Computed values

Formula; System; Functional; Remark; Result
SiO2/GaN (polar faces); "O atom (bonded to 2 Si at 1.72 to 1.80 Å and 1 Ga at 1.96 Å; 0.8 Å from the defect's centre; 1.4 Å into the amorphous SiO2 from the interface at the N face (000-1) of GaN) at an O vacancy (charge +2; 1.7 Å into the amorphous SiO2 from the interface at the N face (000-1) of GaN) in a stack"; r²SCAN ΔSCF on HSE06 geometries; "atoms' shifts narrowly missed their lab check; one small model of the interface; atoms move off their sites"; core-level O 1s binding-energy shift (relative to the same atom without the defect) 3.77 eV
diffusion of the pair of substitutional Mn and a vacancy on Al sites along the Σ3 (111)[1-10] symmetric tilt grain boundary in CsCl-type RhAl; -; DFT-PBEsol; not checked against measurements; segregation energy from the same defect in bulk RhAl (negative if bound) -1.00 eV